Compound  System  Functional  Remark  Quadrupole coupling C_Q of ⁶⁷Zn [MHz]  Field-gradient asymmetry η
underdense amorphous InGaZnO$_{4}$ of density 5.24 g/cm³  Zn atom (bonded to 4 O at 1.94 to 2.00 Å), quenched, defect-free, sample ID 5  DFT (r2SCAN)  such values missed their lab check; a learned potential made the glass  -10.2  0.29